Calculated properties

With rVV10, we obtain for a neutral Se-on-Pt antisite (site 1 of 3) in Sn2Pt3SSe9 (space group P3m1) (45-atom cell, from the pure elements) a defect formation enthalpy ΔHf of 1.64 eV.